With ωB97M-V//ωB97X-D3(BJ), we obtain for the gas-phase dissociation SnH2(iPr)⁺ → SnH(iPr) + H⁺ (remark: not checked against measurements) a ΔE$_{diss}$(0 K) of 8.59 eV.
With ωB97M-V//ωB97X-D3(BJ), we obtain for the gas-phase dissociation SiFCl3⁺ → SiFCl2⁺ + Cl (remark: not checked against measurements) a ΔE$_{diss}$(0 K) of 1.29 eV.
With ωB97M-V//ωB97X-D3(BJ), we obtain for the gas-phase dissociation PtO(OH)2⁻ → Pt(OH)2⁻ + O (remark: not checked against measurements) a ΔE$_{diss}$(0 K) of 3.16 eV.
With ωB97M-V//ωB97X-D3(BJ), we obtain for the gas-phase dissociation BMe2(NH3)⁺ → BMe2⁺ + NH3 (remark: not checked against measurements) a ΔE$_{diss}$(0 K) of 2.21 eV.
Calculations on the gas-phase dissociation P(SiH3)⁺ (rearranged) → P⁺ + SiH3 with ωB97M-V//ωB97X-D3(BJ) (remark: not checked against measurements) yield a ΔE$_{diss}$(0 K) of 5.08 eV.
Calculations on the gas-phase dissociation SiCl(NH2)3⁻ (in loosely held pieces) → SiCl(NH2)2 + NH2⁻ with ωB97M-V//ωB97X-D3(BJ) (remark: not checked against measurements; the ion is at best metastable) yield a ΔE$_{diss}$(0 K) of 3.23 eV.
With ωB97M-V//ωB97X-D3(BJ), we obtain for the gas-phase reaction Mn(OH)(CO)$_3$⁻ → Mn(OH)(CO)$_2$⁻ + CO (remark: not checked against measurements; the double hybrid and the other functionals disagree; a ground state's spin is unsure; spin-contaminated) a ΔE$_{diss}$(0 K) of 1.03 eV.
With ωB97M-V//ωB97X-D3(BJ), we obtain for the AsO$_2$⁺ + Cl dissociation pathway of isolated AsO$_2$Cl⁺ (remark: not checked against measurements) a ΔE$_{diss}$(0 K) of 1.55 eV.